{"formula": "Ni4CuRhAl8", "sg": "#65", "xc": "r2SCAN+rVV10", "remark": "doubtful: it includes the strain energy of another functional's geometry", "mixing energy relative to Ni2CuAl4 and Ni2RhAl4 in the I4/mmm structure [meV atom⁻¹]": 16.80}